First-principles data

Calculations on Ag at the Re position in rhenium carbide Re2C [P63/mmc] (site fraction 1/16) with DFT (PBEsol) yield a ΔE_sub of 4.46 eV.
Calculations on Nb at the Ti position in ordered Hf0.5Ti0.5Si [R-3m] (site fraction 1/8) with DFT (r2SCAN) (remark: doubtful: it includes the strain energy of another functional's geometry) yield a ΔE_sub of 0.31 eV.
With vdW-DF, we obtain for Ni at the Mn position in strontium manganese cobalt arsenide SrMnCoAs2 [I-4m2] (site fraction 1/5) (remark: doubtful: it includes the strain energy of another functional's geometry) a ΔE_sub of -0.37 eV.
With DFT (PBEsol), we obtain for Si at the C position (site 2 of 3) in ordered Ta0.8Nb0.2C [R-3m] (site fraction 1/20) a ΔE_sub of 3.63 eV.
With DFT (PBE), we obtain for Zr at the Hf position in rock-salt hafnium monocarbide (site fraction 1/16) (remark: doubtful: it includes the strain energy of another functional's geometry) a ΔE_sub of 0.11 eV.
Calculations on B substituting for Si in Ti2Pt2GeSi [R3m] (1 in 4) with DFT (PBEsol) yield a ΔE_sub of 3.13 eV.
With DFT (PBEsol), we obtain for Pb substituting for As in NaSn2As2 [R-3m] (1 in 14) (remark: doubtful: it includes the strain energy of another functional's geometry) a ΔE_sub of 1.00 eV.
With SevenNet-l3i5 (machine-learned potential), we obtain for I substituting for Br in LiH2OBr [Cmcm] (1 in 8) a ΔE_sub of 0.69 eV.
With PBE+D3(BJ), we obtain for Si at the As position in InAlAsBi [R3m] (site fraction 1/7) (remark: doubtful: it includes the strain energy of another functional's geometry) a ΔE_sub of 1.33 eV.
With DFT (r2SCAN), we obtain for Ge substituting for Ga (next to 4 Bi) in InGa2SbBi2 [P3m1] (1 in 8) a ΔE_sub of 0.80 eV.
With PET-OMAD-S (machine-learned potential), we obtain for As at the Te position (next to 2 Mo and 1 Re) in MoReS2Te2 [Imm2] (site fraction 1/8) a ΔE_sub of 0.67 eV.
Calculations on P at the As position in β-BaZn2As2 [I4/mmm] (site fraction 1/10) with vdW-DF (remark: doubtful: it includes the strain energy of another functional's geometry) yield a ΔE_sub of -0.15 eV.
With PET-OMat-S (machine-learned potential), we obtain for Zn at the Si position in L12 trinickel silicide (site fraction 1/8) a ΔE_sub of 1.23 eV.
With MACE-MPA-0 (machine-learned potential), we obtain for Cl at the S position (site 1 of 2) in ordered CuInS1.5Se0.5 [C2] (site fraction 1/12) a ΔE_sub of 0.15 eV.
Calculations on Cl substituting for S in HfSSe [P21/m] (1 in 8) with DFT-LDA (remark: doubtful: it includes the strain energy of another functional's geometry) yield a ΔE_sub of -0.28 eV.
Calculations on I substituting for Se (site 1 of 3) in Hf2ZrSe6 [P-3m1] (1 in 24) with DFT-LDA (remark: doubtful: it includes the strain energy of another functional's geometry) yield a ΔE_sub of -0.01 eV.